Computed values

Crystal & Symmetry & Theory & Remark & Mixing energy relative to Mo₃Fe₃Ge₂ and W₃Fe₃Ge₂ in the Pmmm structure [meV atom⁻¹] \\
\hline
MoW₂Fe₃Ge₂ & Pmmm, orthorhombic & PBEsol & doubtful: it includes the strain energy of another functional's geometry & 22.52 \\